Simulation summary

| Formula | Space group | System | Functional | Work function Φ [eV] |
|---|---|---|---|---|
| Mn₄NbP₂ | P4₂/mnm, tetragonal | (001) facet, 3.6 Å thick layer | HISS | 3.95 |
| IrRu₃Hf₄ | I4/mmm, tetragonal | (100) facet, 11.4 Å thick layer | r2SCAN | 4.44 |
| TiNi5 | Cmmm | (010) surface, 10.5 Å film | MS-PBEl | 4.44 |
| Cu₂Y₂O₅ | C2/m, monoclinic | (100) facet, 22.9 Å thick layer | r2SCAN+D3(BJ) | 4.91 |